Simulation summary

[r2SCAN] zinc blende GaAs [F-43m], defect pair of nitrogen replacing arsenic and tin replacing gallium, net charge -1 e (remark: such values missed their lab check; one k-point can split like atoms by about 0.3 eV): average change in arsenic 3d binding energy from its perfect-crystal value for 3 atoms 3.6 Å from the defect center (initial-state approximation) = -0.37 eV, average change in arsenic 3d binding energy from its perfect-crystal value for 5 atoms 3.9 Å from the defect center (initial-state approximation) = -0.19 eV, average change in arsenic 3d binding energy from its perfect-crystal value for 3 atoms 4.6 Å from the defect center (initial-state approximation) = -0.29 eV